WC predicts that In3Au in I4/mmm has a density of electronic states g(E) within roughly 0.2 eV on either side of the Fermi level of 0.455 states/eV per atom and a ⟨vF⟩ of 12.61 10⁵ m/s.
GGA-PBEsol predicts that NbBSi2 in R3m (+1.5% isotropic strain within the (0001) plane) has a density of electronic states g(E) within roughly 0.2 eV on either side of the Fermi level of 0.454 states/eV per atom, a ⟨vF⟩ of 4.994 10⁵ m/s, a strain energy Es of 5.013 meV atom⁻¹ and an avg. in-plane stress (+ = tension) of 3.971 GPa.